FePdSbO5 (P-1) | r2SCAN+U+rVV10 | maximum local magnetic moment 3.97 Bohr magnetons | net magnetization 0.00 T | energy by which FM order is favored over the best competing order -74 meV per magnetic atom
Y3Sn (P63/mmc) | r2SCAN | maximum local magnetic moment 0.48 Bohr magnetons | net magnetization 0.24 T | absolute value of the spin polarization at EF 32 % | energy by which FM order is favored over the best competing order 22 meV per magnetic atom
Mn4Al3Si5 (P4mm) | r2SCAN | maximum local magnetic moment 2.28 Bohr magnetons | net magnetization 0.62 T | absolute value of the spin polarization at EF 6 % | energy by which FM order is favored over the best competing order 4 meV per magnetic atom
Ni4Pd4Ag (I4/mmm) | r2SCAN (remark: the magnetic order is undecided) | maximum local magnetic moment 0.92 Bohr magnetons | net magnetization 0.39 T | absolute value of the spin polarization at EF 43 % | energy by which FM order is favored over the best competing order 0.0 meV per magnetic atom
Zr2Os3Zn (P63/mmc) | r2SCAN | maximum local magnetic moment 0.49 Bohr magnetons | net magnetization 0.18 T | absolute value of the spin polarization at EF 17 % | energy by which FM order is favored over the best competing order 5 meV per magnetic atom
KTl3Co8S8 (P4/mmm) | r2SCAN | maximum local magnetic moment 2.18 Bohr magnetons | net magnetization 0.00 T | absolute value of the spin polarization at EF 0.00 % | energy by which FM order is favored over the best competing order -6 meV per magnetic atom
MgCoTe3 (P4/mmm) | r2SCAN+rVV10 | maximum local magnetic moment 1.47 Bohr magnetons | net magnetization 0.16 T | absolute value of the spin polarization at EF 3 % | energy by which FM order is favored over the best competing order 43 meV per magnetic atom
MnScN2 (P-3m1) | r2SCAN | maximum local magnetic moment 1.98 Bohr magnetons | net magnetization 0.00 T | energy by which FM order is favored over the best competing order -13 meV per magnetic atom